Simulation summary

| Compound | Method | Electron affinity at the semilocal level [eV] | Ionization potential (semilocal DFT) [eV] |
|---|---|---|---|
| β-zirconium chloronitride (0001) surface | r2SCAN+rVV10 | 4.77 | 6.81 |